{"formula": "Al2InB2Sb4P", "sg": "Imm2", "case": "in the InAl2B2Sb4As lattice", "xc": "vdW-DF-C09", "remark": "doubtful", "me* [m0]": 0.19}
{"formula": "Cs3AsS4", "sg": "I-43m", "xc": "DFT (PBEsol)", "remark": "doubtful: the cell is unstable against strain in DFT", "stiffness matrix element C11 [GPa]": 32.71, "stiffness matrix element C12 [GPa]": 4.73, "stiffness matrix element C44 [GPa]": -5.08}